- C13H10Cl2N2PtS (P-1): r²SCAN + spin-orbit coupling SOC-induced valence-band spin splitting 0.00 meV, coefficient α of the SOC-induced valence-band spin splitting 0.00 eV Å, conduction band spin-splitting energy 0.00 meV, spin-splitting coefficient α for conduction electrons 0.00 eV Å
- CsAsS2 (C2/c): r²SCAN + spin-orbit coupling SOC-induced valence-band spin splitting 0.00 meV, coefficient α of the SOC-induced valence-band spin splitting 0.00 eV Å, conduction band spin-splitting energy 0.00 meV, spin-splitting coefficient α for conduction electrons 0.00 eV Å
- Ba3(BO3)2 (R-3c): r²SCAN + spin-orbit coupling SOC-induced valence-band spin splitting 0.00 meV, coefficient α of the SOC-induced valence-band spin splitting 0.00 eV Å, conduction band spin-splitting energy 0.00 meV, spin-splitting coefficient α for conduction electrons 0.00 eV Å
- Ba3GeS5 (I4/mcm): r²SCAN + spin-orbit coupling SOC-induced valence-band spin splitting 0.00 meV, coefficient α of the SOC-induced valence-band spin splitting 0.00 eV Å, conduction band spin-splitting energy 0.00 meV, spin-splitting coefficient α for conduction electrons 0.00 eV Å
- Pb3(IO3)2Cl4 (C2/c): r²SCAN + spin-orbit coupling SOC-induced valence-band spin splitting 0.00 meV, coefficient α of the SOC-induced valence-band spin splitting 0.00 eV Å, conduction band spin-splitting energy 0.00 meV, spin-splitting coefficient α for conduction electrons 0.00 eV Å
- GeSe (I4/m): r²SCAN + spin-orbit coupling SOC-induced valence-band spin splitting 0.00 meV, coefficient α of the SOC-induced valence-band spin splitting 0.00 eV Å, conduction band spin-splitting energy 0.00 meV, spin-splitting coefficient α for conduction electrons 0.00 eV Å
- C16H22N8O (C2): r²SCAN + spin-orbit coupling SOC-induced valence-band spin splitting 0.00 meV, conduction band spin-splitting energy 0.00 meV
- AsF3 (Pna2_1): r²SCAN + spin-orbit coupling SOC-induced valence-band spin splitting 0.00 meV, conduction band spin-splitting energy 6 meV
- Y3GeO5(OH)3 (P21/m): r²SCAN + spin-orbit coupling SOC-induced valence-band spin splitting 0.00 meV, coefficient α of the SOC-induced valence-band spin splitting 0.00 eV Å, conduction band spin-splitting energy 0.00 meV, spin-splitting coefficient α for conduction electrons 0.00 eV Å
- K2SnTe3O12 (R-3m): r²SCAN + spin-orbit coupling SOC-induced valence-band spin splitting 0.00 meV, coefficient α of the SOC-induced valence-band spin splitting 0.00 eV Å, conduction band spin-splitting energy 0.00 meV, spin-splitting coefficient α for conduction electrons 0.00 eV Å
- Tl2Sc2ZrSe6 (C2/m): r²SCAN + spin-orbit coupling SOC-induced valence-band spin splitting 0.00 meV, coefficient α of the SOC-induced valence-band spin splitting 0.00 eV Å, conduction band spin-splitting energy 0.00 meV, spin-splitting coefficient α for conduction electrons 0.00 eV Å
- C9H13NO10 (P-1): r²SCAN + spin-orbit coupling SOC-induced valence-band spin splitting 0.00 meV, coefficient α of the SOC-induced valence-band spin splitting 0.00 eV Å, conduction band spin-splitting energy 0.00 meV, spin-splitting coefficient α for conduction electrons 0.00 eV Å
- Cs2CaThS4 (P2/m): r²SCAN + spin-orbit coupling SOC-induced valence-band spin splitting 0.00 meV, coefficient α of the SOC-induced valence-band spin splitting 0.00 eV Å, conduction band spin-splitting energy 0.00 meV, spin-splitting coefficient α for conduction electrons 0.00 eV Å
- In2PoS4 (I4/m): r²SCAN + spin-orbit coupling SOC-induced valence-band spin splitting 0.00 meV, coefficient α of the SOC-induced valence-band spin splitting 0.00 eV Å, conduction band spin-splitting energy 0.00 meV, spin-splitting coefficient α for conduction electrons 0.00 eV Å
- UO2(H2AsO4)2·H2O (C2/c): r²SCAN + spin-orbit coupling SOC-induced valence-band spin splitting 0.00 meV, coefficient α of the SOC-induced valence-band spin splitting 0.00 eV Å, conduction band spin-splitting energy 0.00 meV, spin-splitting coefficient α for conduction electrons 0.00 eV Å
- orthorhombic RuTe2: r²SCAN + spin-orbit coupling SOC-induced valence-band spin splitting 0.00 meV, coefficient α of the SOC-induced valence-band spin splitting 0.00 eV Å, conduction band spin-splitting energy 0.00 meV, spin-splitting coefficient α for conduction electrons 0.00 eV Å
- K2Au(HF2)F4 (P-1): r²SCAN + spin-orbit coupling SOC-induced valence-band spin splitting 0.00 meV, coefficient α of the SOC-induced valence-band spin splitting 0.00 eV Å, conduction band spin-splitting energy 0.00 meV, spin-splitting coefficient α for conduction electrons 0.00 eV Å
- Cs2PbCu2Cl6 (C2/m): r²SCAN + spin-orbit coupling SOC-induced valence-band spin splitting 0.00 meV, coefficient α of the SOC-induced valence-band spin splitting 0.00 eV Å, conduction band spin-splitting energy 0.00 meV, spin-splitting coefficient α for conduction electrons 0.00 eV Å
- BaCa2ZnO4 (Cmcm): r²SCAN + spin-orbit coupling SOC-induced valence-band spin splitting 0.00 meV, coefficient α of the SOC-induced valence-band spin splitting 0.00 eV Å, conduction band spin-splitting energy 0.00 meV, spin-splitting coefficient α for conduction electrons 0.00 eV Å
- NaOH·4H2O (P212121): r²SCAN + spin-orbit coupling SOC-induced valence-band spin splitting 1 meV, conduction band spin-splitting energy 0.00 meV
- CdSO3 (P2_1/c): r²SCAN + spin-orbit coupling SOC-induced valence-band spin splitting 0.00 meV, coefficient α of the SOC-induced valence-band spin splitting 0.00 eV Å, conduction band spin-splitting energy 0.00 meV, spin-splitting coefficient α for conduction electrons 0.00 eV Å
- C11H12O5S (P-1): r²SCAN + spin-orbit coupling SOC-induced valence-band spin splitting 0.00 meV, coefficient α of the SOC-induced valence-band spin splitting 0.00 eV Å, conduction band spin-splitting energy 0.00 meV, spin-splitting coefficient α for conduction electrons 0.00 eV Å
- Rb2YF5 (Pnma): r²SCAN + spin-orbit coupling SOC-induced valence-band spin splitting 0.00 meV, coefficient α of the SOC-induced valence-band spin splitting 0.00 eV Å, conduction band spin-splitting energy 0.00 meV, spin-splitting coefficient α for conduction electrons 0.00 eV Å
- Ba2NF (I4_1/amd): r²SCAN + spin-orbit coupling SOC-induced valence-band spin splitting 0.00 meV, coefficient α of the SOC-induced valence-band spin splitting 0.00 eV Å, conduction band spin-splitting energy 0.00 meV, spin-splitting coefficient α for conduction electrons 0.00 eV Å
- FrLuF4 (C2/c): r²SCAN + spin-orbit coupling SOC-induced valence-band spin splitting 0.00 meV, coefficient α of the SOC-induced valence-band spin splitting 0.00 eV Å, conduction band spin-splitting energy 0.00 meV, spin-splitting coefficient α for conduction electrons 0.00 eV Å
- K2AuI (P21/m): r²SCAN + spin-orbit coupling SOC-induced valence-band spin splitting 0.00 meV, coefficient α of the SOC-induced valence-band spin splitting 0.00 eV Å, conduction band spin-splitting energy 0.00 meV, spin-splitting coefficient α for conduction electrons 0.00 eV Å
- LiTaSiO5 (C2/c): r²SCAN + spin-orbit coupling SOC-induced valence-band spin splitting 0.00 meV, coefficient α of the SOC-induced valence-band spin splitting 0.00 eV Å, conduction band spin-splitting energy 0.00 meV, spin-splitting coefficient α for conduction electrons 0.00 eV Å
- K2Al2O(OH)6 (Aea2): r²SCAN + spin-orbit coupling SOC-induced valence-band spin splitting 0.00 meV, conduction band spin-splitting energy 0.00 meV
- C18H18FNO (P-1): r²SCAN + spin-orbit coupling SOC-induced valence-band spin splitting 0.00 meV, coefficient α of the SOC-induced valence-band spin splitting 0.00 eV Å, conduction band spin-splitting energy 0.00 meV, spin-splitting coefficient α for conduction electrons 0.00 eV Å
- CsRb2SiF7 (P4/mbm): r²SCAN + spin-orbit coupling SOC-induced valence-band spin splitting 0.00 meV, coefficient α of the SOC-induced valence-band spin splitting 0.00 eV Å, conduction band spin-splitting energy 0.00 meV, spin-splitting coefficient α for conduction electrons 0.00 eV Å
- LiAcPuO6 (P312): r²SCAN + spin-orbit coupling SOC-induced valence-band spin splitting 230 meV, conduction band spin-splitting energy 44 meV, spin-splitting coefficient α for conduction electrons 0.18 eV Å
- Li4SrCaSi2O8 (Pbcm): r²SCAN + spin-orbit coupling SOC-induced valence-band spin splitting 0.00 meV, coefficient α of the SOC-induced valence-band spin splitting 0.00 eV Å, conduction band spin-splitting energy 0.00 meV, spin-splitting coefficient α for conduction electrons 0.00 eV Å